Q: What does HSE give for NbV₃O₈ (#8)?
A: The average DOS within approximately ±0.4 eV of the Fermi level is 0.000 states/eV per atom and the maximum spin magnetic moment on a single atom is 1.566 μ_B.

Task: estimate the GGA-PBEsol result for Ti4Mo (I4/m).
Answer: formation energy from the elements -0.05 eV atom⁻¹